First-principles data

## LaRu2SiAs (I4mm), neutral vacant ruthenium site, supercell of 25 atoms
HISS results
density of states within about 0.4 eV of the Fermi level: 0.336 states/eV per atom

## TiCo2Ni3Al4 (P4mm)
DFT (LDA) results
density of states within about 0.4 eV of the Fermi level: 0.666 states/eV per atom

## LaCuCdAs2 (P3m1), Zn substituting for Cu, 1 in 6
r2SCAN-L results
remark: doubtful: it includes the strain energy of another functional's geometry
substitution energy: 0.25 eV

## LiRuO3 (R3c), (11-20) surface, 5.0 Å film
DFT-PBEsol results
density of states within about 0.2 eV of the Fermi level: 0.575 states/eV per atom

## In4Bi3 (R-3), neutral bismuth-on-indium antisite (site 1 of 3), supercell of 28 atoms
DFT (r2SCAN) results
density of states within about 0.4 eV of the Fermi level: 0.464 states/eV per atom

## wurtzite CdSe, molybdenum incorporated on the cadmium sublattice, 1 out of 18
DFT (r2SCAN) results
remark: doubtful
net spin moment of the cell: 0.250 μB
largest spin moment on one atom: 0.199 μB

## Mg2ZrPt3 (P-3m1), Cd substituting for Mg (site 3 of 3), 1 in 12
hybrid DFT (HSE06) results
density of states within about 0.4 eV of the Fermi level: 0.396 states/eV per atom

## V9Mo2 (C2/m), (110) facet, slab thickness = 11.9 Å
hybrid DFT (HSE06) results
remark: doubtful: it includes the strain energy of another functional's geometry
surface energy: 2.93 J/m²

## HfCrFeAl (F-43m)
mBEEF results
remark: doubtful
calculated band gap: 0.94 eV

## LaTa2Ru3 (P4/mmm), (110) facet, slab thickness = 4.4 Å
hybrid DFT (HSE06) results
remark: doubtful
density of states within about 0.2 eV of the Fermi level: 0.590 states/eV per atom

## Cu5SnAs (P4/mmm), neutral vacant arsenic site, supercell of 28 atoms
TM results
density of states within about 0.4 eV of the Fermi level: 0.293 states/eV per atom

## CoC6N6H8O2 (C2/m), neutral H vacancy (site 2 of 3), 46-atom cell
r2SCAN+rVV10 results
mean outward shift of the defect site's first shell of neighbours: 0.133 Å
largest shift of a host atom: 0.188 Å

## ZrTiSnS6 (P3m1), neutral native tin interstitial, 36-atom cell, chemical potentials of the pure elements
PET-OMat-S (machine-learned potential) results
remark: doubtful: it includes the strain energy of another functional's geometry
defect formation energy: 0.84 eV

## K5AuBi2 (R-3m), Rb substituting for K (next to 6 Bi and 8 K), 1 in 20
hybrid DFT (HSE06) results
calculated widest gap near the Fermi level: 0.804 eV
calculated gap between filled and empty levels: 0.804 eV

## Ti2Co, (001) film, t_film ≈ 10 Å, surface ∥ parent {100}_cubic, outermost Ti → Nb
hybrid DFT (HSE06) results
calculated band gap: 0.00 eV

## TaWMo2 (Immm), (010) facet, slab thickness = 6.7 Å
PET-OMat-S (machine-learned potential) results
surface energy: 2.89 J/m²

## NaCaInF6 (P3)
DFT (LDA) results
calculated band gap: 4.20 eV

## Sc2Ge2O7 (P21/c)
DFT-PBEsol results
energy of formation: -2.63 eV per atom

## Ti2V2GaS8 (Imm2), tin incorporated on the titanium sublattice, 1 out of 4
DFT-PBEsol results
lattice constant a: 6.786 Å
lattice constant b: 7.047 Å
lattice constant c: 9.835 Å
mean distance from the doped site to its 6 nearest neighbours: 2.565 Å
change in volume per atom: 3.832 %

## Pt3Pd4Au (C2/m), neutral vacant palladium site (next to 3 Au, 4 Pd and 5 Pt), supercell of 32 atoms
DFT-PBEsol results
density of states within about 0.4 eV of the Fermi level: 1.453 states/eV per atom

## Sr2Cu (I4/mcm), (101) facet, slab thickness = 7.7 Å
PET-MAD-S 1.6 (machine-learned potential) results
surface energy: 0.44 J/m²

## M'-LuTaO4 (P2/c), Ce substituting for Lu, 1 in 4
HISS results
calculated gap between filled and empty levels: 3.837 eV
net spin moment of the cell: 1 μB
largest spin moment on one atom: 0.931 μB

## Pb3Hf2SnO9 (P3m1), Au substituting for Pb (site 3 of 3), 1 in 9
hybrid DFT (HSE06) results
substitution energy: 4.36 eV

## Sr2CuO2Cl (R-3m)
DFT (r2SCAN) results
lattice constant a: 4.011 Å
lattice constant c: 27.45 Å